First-principles data

Si(111) covered by 1 ML F (one per top Si atom), etch step (*Si)3Si• + HCl(g) → (*Si)3SiCl + H(g) (the dangling bond taking Cl from HCl), surface area of 1.15 nm² per cell
functional: transition-state theory on HSE06-D3(BJ)//r2SCAN+rVV10 with a ωB97M-V cluster correction
remark: r2SCAN+rVV10 missed its lab check on barriers; semilocal DFT tends to lower or remove radicals' barriers
log10 r (r in s⁻¹ per free site) from the gas phase at 1 Torr, 25 °C: -8.5
log10 r (r in s⁻¹ per free site) from the gas phase at 1 Torr, 250 °C: -3.1
log10 r (r in s⁻¹ per free site) from the gas phase at 1 Torr, 600 °C: 0.0
log10 of the rate coefficient in s⁻¹ for crossing the activation barrier from the adsorbed state, 25 °C: -3.2
log10 of the rate coefficient in s⁻¹ for crossing the activation barrier from the adsorbed state, 250 °C: 3.6